Au₈Al [I4/mmm, #139], (101) slab, 3.6 Å slab by hybrid DFT (HSE06) -> calculated energy gap 0.00 eV
NaSbS2, (001) film, about 11 Å thick, with Tl for the outermost Na by hybrid DFT (HSE06) -> calculated energy gap 0.73 eV
Cs₂AlHF₄ [P4/mmm, #123] by DFT-LDA -> calculated energy gap 4.01 eV
NbCuSn [Pnma, #62], (001) slab, 11.8 Å slab by hybrid DFT (HSE06) -> calculated energy gap 0.00 eV